Crystal & Symmetry & System & Method & Remark & Hole mass (harmonic mean over directions) [m_e] \\
\hline
Ga$_{2}$InScO$_{6}$ & P$\bar{6}$m2 & (2,2) superlattice & DFT-PBE & - & 2.529 \\
ordered InGa$_{0.5}$Al$_{0.5}$O$_{3}$ & R3 & - & WC & - & 1.632 \\
ordered Sn$_{0.25}$Ge$_{0.75}$S$_{0.5}$Te$_{0.5}$ & Pm & - & r²SCAN+rVV10 & - & 0.779 \\
Mg2Zn2S3Te & Pmm2 & - & DFT-PBE & - & 0.594 \\
Pb3CdTe2Se2 & P21/m & 2 + 2 superlattice & DFT (LDA) & doubtful: the gap is so narrow that the bands may be inverted & 0.188 \\
MgCdSi2As2P2 & P-4 & 2 + 2 superlattice & DFT-PBEsol & - & 0.270 \\
PtK$_{2}$C$_{2}$ & P$\bar{3}$m1 & - & DFT (r2SCAN) & doubtful & 0.471 \\
AlGaScBP$_{4}$ & P1 & (2,2) superlattice & DFT (r2SCAN) & - & 0.768 \\